DFT results

| formula | space group | system | functional | remark | energy of substitution [eV] |
|---|---|---|---|---|---|
| NbRh | P4/mmm, no. 123 | Ag dopant on a Rh site (Ag(Rh)), 1/16 substitution | N12 | doubtful: it includes the strain energy of another functional's geometry | 1.42 |
| GeSb4Se4 | P-3m1, no. 164 | Pb dopant on a Ge site (Pb(Ge)), 1/4 substitution | SCAN+rVV10 | - | -0.62 |
| MoB3 (molybdenum triboride) | R-3m, no. 166 | P dopant on a B site (P(B)), 1/24 substitution | HSE | - | 2.04 |
| BaLaSi2 | P21/m, no. 11 | Lu dopant on a Ba site (Lu(Ba)), 1/8 substitution | r²SCAN+SOC | doubtful: it includes the strain energy of another functional's geometry | 0.61 |
| 2H-TaSe2 | P63/mmc | Sc substituting for Ta, 1 in 8 | r²SCAN+D3(BJ) | - | -1.25 |
| Ti2InN MAX phase | - | Nb dopant on an In site (Nb(In)), 1/8 substitution | GGA-PBEsol | - | 0.96 |
| Hf3Sb | P1, no. 1 | Bi dopant on a Sb site (Bi(Sb)), 1/8 substitution | optB88-vdW | doubtful: it includes the strain energy of another functional's geometry | 1.07 |
| scheelite-type lutetium vanadate | I41/a, no. 88 | Ge dopant on a vanadium site (Ge(V)), 1/4 substitution | r²SCAN+D3(BJ)-ATM | - | 4.91 |
| rock-salt ZrC | Fm-3m | Ce substituting for Zr, 1 in 16 | r²SCAN | - | 2.37 |
| Ti4GaC2S | P-6m2, no. 187 | Zn dopant on a Ga site (Zn(Ga)), 1/4 substitution | vdW-DF2 | doubtful: it includes the strain energy of another functional's geometry | 0.40 |
| Ca3Cu2Zn2Sb4 | P-3m1, no. 164 | Cd dopant on a Zn site (Cd(Zn)), 1/6 substitution | r²SCAN | - | 0.07 |
| W2Ru5Co | Amm2, no. 38 | Mo dopant on a W site (Mo(W)) (site 1 of 2), 1/8 substitution | PET-OMAD-S (machine-learned potential) | - | 0.06 |
| Hf5TiC6 | P4/mmm, no. 123 | Zr dopant on a Hf site (Zr(Hf)) (site 3 of 3), 1/20 substitution | vdW-DF2 | - | 0.16 |
| Au7Zn | Fm-3m, no. 225 | Hg dopant on a Zn site (Hg(Zn)), 1/4 substitution | GGA-PBEsol | - | 0.45 |
| W3MoSSe7 | Pm, no. 6 | As dopant on a Se site (As(Se)) (site 6 of 7), 1/14 substitution | MS1 | doubtful: it includes the strain energy of another functional's geometry | 1.56 |
| LiNbO3-type zinc metatitanate | R3c, no. 161 | Na dopant on a Zn site (Na(Zn)), 1/8 substitution | r²SCAN+D3(BJ)-ATM | - | 1.38 |